Simulation summary

[MACE-MPA-0 (machine-learned potential)] Pb2Hg5SeTe6 (R3m) (remark: without LO-TO splitting): highest-frequency Γ mode without LO–TO splitting = 131 1/cm
[HSE06] HfWO5 (Cm), using the TiWO5 cell parameters: calculated minimum direct energy gap = 1.888 eV
[PBEsol] Ta4Fe2NiPtSn4 (I-4) (remark: without LO-TO splitting): highest-frequency Γ mode without LO–TO splitting = 294 1/cm
[r2SCAN] Nb3GaN (Cmcm): a-axis length = 3.301 Å, lattice parameter b = 10.56 Å, c-axis length = 8.327 Å, mass density = 8.293 g/cm3, mean nearest-neighbor separation = 2.270 Å, shortest center-to-vertex distance in the Nb coordination polyhedron = 2.140 Å
[PBEsol] CsRb3Mn2Sb4 (Amm2): calculated band gap = 0.00 eV
[PBEsol] Co5Ge3 (Cmmm): V/N = 11.3 Å3/atom
[r2SCAN] RuIn3 (P4_2/mnm), (110)-plane biaxial strain: +3%, cell clamped out of plane: ⟨σ∥⟩ (tension positive) = 5.576 GPa
[TM] Hf3TiSe7Te (P3m1) (remark: doubtful: it includes the strain energy of another functional's geometry): formation energy = -1.28 eV atom⁻¹
[r2SCAN] ordered GaP0.875Sb0.125 (I-42m), (001)-plane biaxial strain: +1.6%, cell clamped out of plane: harmonic mean of the directional hole effective masses = 0.198 m0, energy difference ΔE with respect to the unstrained lattice = 5.895 meV atom⁻¹, ⟨σ∥⟩ (tension positive) = 2.842 GPa
[PBEsol+DMFT] Nb6Fe7 (R-3m): maximum PM-phase persistent d-shell moment = 0.677 μB, largest instantaneous d-shell moment m_inst = 1.919 μB, quasiparticle mass renormalization = 1.679
[SevenNet-l3i5+D3(BJ) (machine-learned potential)] BaAl2ZrO6 (R-3): formation energy = -3.05 eV atom⁻¹
[r2SCAN] ZrRuFeSn (P4/nmm): mass density = 9.629 g/cm3, mean nearest-neighbor separation = 2.724 Å